Calculated properties

With PBEsol, we obtain for NaCuTiF6 (P312) (remark: doubtful: the cell and its end members may not have kept one structure) a mixing energy relative to Na2TiF6 and Cu2TiF6 in the P-31m structure of 5.788 meV per atom.